First-principles data

Task: estimate the HSE06+D3 result for 3R-molybdenum disulphide.
Answer: theoretical minimum direct band gap 2.35 eV, bandgap calculated with spin–orbit coupling (SOC) 1.21 eV, calculated density 5.34 g/cm3 and energy relative to competing phases -263 meV/atom
In experiments on it, the density is 5.0098 g/cm³ (3R, single crystal).

Task: estimate the HSE06 result for Hg3SiF6 [P2/m].
Answer: theoretical minimum direct band gap 1.93 eV